Calculated properties

Crystal; Space group; Case; Functional; Average DOS within approximately ±0.4 eV of the Fermi level [states/eV per atom]
Cu4 Nb5 Si4; I4/m; Au_Cu defect, dopant: Au, 12.5%; BEEF-vdW; 0.357